Computed values

Formula & Symmetry & Functional & E$_{form}$ [eV per atom] \\
\hline
La-Al compound La$_{3}$Al & No. 221 & GGA-PBEsol & -0.20 \\